DFT results

Compound  Space group  System  Theory  Remark  ω_max(Γ) [cm^-1]
Ni2Ru3  R-3m  on the lattice of Ni2Cu3  r2SCAN meta-GGA  without LO-TO splitting  329
ordered W0.6Mo0.4C  P-6m2, No. 187  -  SevenNet-0 (machine-learned potential)  without LO-TO splitting  750
Mn5Si  Cmmm, No. 65  4 GPa  PET-OMat-S (machine-learned potential)  without LO-TO splitting  383
AgCd2GaTe4  I-42m, No. 121  (001) biaxial strain, ε = +0.5%  HSE06 hybrid DFT  without LO-TO splitting  197
Ca2SrTi2O7  I4/mmm, No. 139  -  r2SCAN meta-GGA  without LO-TO splitting  710
V2CrFe  Fm-3m, No. 225  -  GGA-PBEsol  without LO-TO splitting  302
HfZr4Se10  P-3m1  +2% uniaxial strain along [11-20]  r²SCAN+rVV10  without LO-TO splitting  261
ordered In0.5Al0.5P0.75Sb0.25  R3m, No. 160  -  HSE06 hybrid DFT  without LO-TO splitting  441
Cu3InC  Pm-3m  on the lattice of Ni3InC  GGA-PBEsol  without LO-TO splitting  700
BaZrF6  Cmme  +3% biaxial strain in the (001) plane  HSE06 hybrid DFT  without LO-TO splitting  553
Rb2SnCl2Br4  C2/m, No. 12  -  r2SCAN meta-GGA  without LO-TO splitting  292
Ag6Al  C2/m, No. 12  -  r2SCAN meta-GGA  without LO-TO splitting  199
Mo3Se4Te2  P-3m1, No. 164  -  rVV10  without LO-TO splitting  277
TiNi2  Cmcm, No. 63  [010] axis strained uniaxially by -1%  HSE06 hybrid DFT  doubtful; without LO-TO splitting  303
K2HfI6  R-3, No. 148  -  rVV10  without LO-TO splitting  145
β-silver cadmium iodide  I-42m, No. 121  -  r²SCAN+D4  without LO-TO splitting  144